Calculated properties

1. C16H11ClO in No. 1, +1% biaxial strain in the (001) plane: HSE06+D3(BJ) (remark: doubtful) me* 5.42 m₀
2. K2HgGeSe4 in I-42m: r2SCAN me* 0.45 m₀
3. baddeleyite-type HfO2, +1.5% shear strain between [010] and [001]: r2SCAN me* 1.38 m₀
4. CdLiRbSe2 in No. 119: LDA me* 0.16 m₀
5. C12H12N2Se2 in P-1: rVV10 me* 1.70 m₀
6. Ba2YNbO6 in Fm-3m, +1% uniaxial strain along [111]: LDA (remark: doubtful) me* 0.65 m₀
7. C5H6N2O5 in No. 2, at 2 GPa: r2SCAN+D3(BJ) (remark: doubtful) me* 3.61 m₀
8. KYbBr3 in Pm-3m, -0.75% biaxial strain in the (111) plane: r2SCAN me* 0.38 m₀